First-principles data

We ran r2SCAN+rVV10 on beryllium arsenide (Be3As2) (I-42d) and found that its magnetic moment is 0.00 μB per atom.
We ran DFT (r2SCAN) on HfWSi (Pnma) and found that its magnetic moment is 0.00 μB per atom.
When BaGe2O4 (Pna21) is calculated with DFT (r2SCAN), the magnetic moment is 0.00 μB per atom.
When Mn(SO4)(OH) (C2/c) is calculated with r2SCAN+U, the magnetic moment is 0.00 μB per atom.
We ran DFT (r2SCAN) on BaCaSn4 (P-3m1) and found that its magnetic moment is 0.00 μB per atom.
We ran DFT (r2SCAN) on Zr3O2 (Cm) and found that its magnetic moment is 0.00 μB per atom.
We ran DFT (r2SCAN) on BaSrY2S5 (Pnma) and found that its magnetic moment is 0.00 μB per atom.
When MnIrGa (P63/mmc) is calculated with DFT (r2SCAN), the magnetic moment is 0.00 μB per atom.
When CdSc2S4 (Imma) is calculated with DFT (r2SCAN), the magnetic moment is 0.00 μB per atom.
When Cu5TeS4 (P-3m1) is calculated with r2SCAN+rVV10, the magnetic moment is 0.00 μB per atom.
We ran r2SCAN+rVV10 on CoSb2Te5 (R-3m) and found that its magnetic moment is 0.00 μB per atom.
We ran r2SCAN+U+rVV10 on YCoTiI7 (P-3) (remark: the magnetic order is undecided) and found that its magnetic moment is 0.00 μB per atom.
When U4Co3Ni (R3m) is calculated with DFT (r2SCAN), the magnetic moment is 0.62 μB per atom.
When Mg2Rh5AlB2 (P4/mbm) is calculated with DFT (r2SCAN), the magnetic moment is 0.00 μB per atom.
When Ba4CoFeN4 (Cm) is calculated with hybrid DFT (HSE06) (remark: the magnetic order is undecided), the magnetic moment is 0.00 μB per atom.
We ran r2SCAN+U on Ni2InGaO5 (C2/m) (remark: the magnetic order is undecided) and found that its magnetic moment is 0.22 μB per atom.
We ran r2SCAN+rVV10 on V2O5 (Pnma) and found that its magnetic moment is 0.00 μB per atom.
When Li8RhS6 (R-3) is calculated with DFT (r2SCAN), the magnetic moment is 0.07 μB per atom.
We ran DFT (r2SCAN) on Nb2RuRh4Pt (I4/mmm) and found that its magnetic moment is 0.00 μB per atom.
When CdAl2SnAs4 (I-4) is calculated with r2SCAN+rVV10, the magnetic moment is 0.00 μB per atom.
When Cu3SiO3 (P1) is calculated with DFT (r2SCAN), the magnetic moment is 0.00 μB per atom.
When ZnP2S6 (I-42d) is calculated with DFT (r2SCAN), the magnetic moment is 0.00 μB per atom.
When Ga2SnTe (I-42d) is calculated with r2SCAN+rVV10, the magnetic moment is 0.00 μB per atom.
We ran DFT (r2SCAN) on Y2MgMoO6 (Pmmn) (remark: the magnetic order is undecided) and found that its magnetic moment is 0.00 μB per atom.